Simulation summary

- low-density amorphous structure of InGaZnO4 at 4.75 grams per cubic centimetre, Ga atom (bonded to 4 O; 2.93 Å from the defect) at interstitial H (charge -1; as a hydroxyl; nearest metals In at 2.5 Å, Zn at 2.5 Å, In at 2.8 Å, Ga at 2.9 Å and In at 3.0 Å): LAK on r2SCAN geometries (remark: such values missed their lab check; a learned potential made the glass; metals trap two of the electrons, and in HSE06 such forms are almost never as stable as charge +1) quadrupole coupling C_Q of ⁷¹Ga 12.3 MHz
- amorphous In-Zn-O with In:Zn = 1:3, O atom (bonded to 2 In and 3 Zn; 2.70 Å from the defect) at an O vacancy (charge +2; the missing O was bonded to 2 In and 2 Zn; nearest metals In at 2.2 Å, Zn at 2.5 Å, Zn at 2.5 Å, In at 2.7 Å and In at 3.2 Å): HSE06 on r2SCAN geometries (remark: such values missed their lab check; a learned potential made the glass) quadrupole coupling C_Q of ¹⁷O 1.63 MHz
- a-SiO2 (4.1 OH/nm²), Mo(CO)6 adsorbed on a full inhibitor layer of methanesulfonic acid (bound by MeSO3H + OH* → CH3SO3* + H2O; 3.4 per nm²), less one molecule per cell,, 1.45 nm² periodic slab, gas held at 10 Pa: transition-state theory on HSE06-D3(BJ)//r2SCAN+rVV10 (remark: not checked against measurements; one patch of a glass that a learned potential made; the slab has a lower form; with estimated vibrations) log10 of the equilibrium fractional coverage by the intact molecule, ignoring reactions (250 °C) -4.1
- hafnium(IV) oxide (P21/c, #14), baddeleyite cell with a < b < c and monoclinic angle 100°, strained equibiaxially in tension in (100), out-of-plane dimension free to relax: RPBE (remark: not checked against measurements; the functionals may not fail in the same way) ideal biaxial strength (first peak of the true stress) 8.34 GPa, engineering biaxial strain at the peak stress 3 %